Simulation summary

With HISS + transition-state theory with r²SCAN prefactors, we obtain for H_i in a-In-Hf-Zn-O (In:Hf:Zn = 3:1:2) (145-atom cell, configuration 3) (remark: a learned potential made the glass; the activation energy is too high, to judge by measurements on In-Ga-Zn oxides) an activation energy for defect diffusion (charge +1, 100–400 °C) of 1.34 eV and a log10 of the diffusion pre-exponential factor D0 in cm²/s, charge state +1, 100 to 400 °C of -1.2.
With HSE06 (relaxed in HSE06) + transition-state theory with r²SCAN prefactors, we obtain for interstitial H in amorphous In-Mg oxide (In:Mg = 5:1) (145-atom sample no. 5) (remark: a learned potential made the glass; the activation energy is too high, to judge by measurements on In-Ga-Zn oxides) an activation energy for defect diffusion (charge +1, 100–400 °C) of 0.89 eV and a log10 of the diffusion pre-exponential factor D0 in cm²/s, charge state +1, 100 to 400 °C of -2.7.
Calculations on interstitial H in amorphous In-Ti oxide (In:Ti = 5:1) (155-atom sample no. 2) with HSE06 (relaxed in HSE06) + transition-state theory with r²SCAN prefactors (remark: a learned potential made the glass; the activation energy is too high, to judge by measurements on In-Ga-Zn oxides) yield an activation energy for defect diffusion (charge +1, 100–400 °C) of 1.54 eV and a log10 of the diffusion pre-exponential factor D0 in cm²/s, charge state +1, 100 to 400 °C of -0.3.
With HSE06 + transition-state theory with r²SCAN prefactors, we obtain for H_i in a-In-Ge-O (In:Ge = 5:1) (155-atom cell, configuration 5) (remark: a learned potential made the glass; the activation energy is too high, to judge by measurements on In-Ga-Zn oxides) an activation energy for defect diffusion (charge +1, 100–400 °C) of 1.15 eV and a log10 of the diffusion pre-exponential factor D0 in cm²/s, charge state +1, 100 to 400 °C of -2.2.
With DD-PBE0 + transition-state theory with r²SCAN prefactors, we obtain for interstitial H in amorphous In2O3 (in cells of 150 atoms) (150-atom cell, configuration 2) (remark: a learned potential made the glass; the activation energy is too high, to judge by measurements on In-Ga-Zn oxides) an activation energy for defect diffusion (charge +1, 100–400 °C) of 1.41 eV and a log10 of the diffusion pre-exponential factor D0 in cm²/s, charge state +1, 100 to 400 °C of -1.5.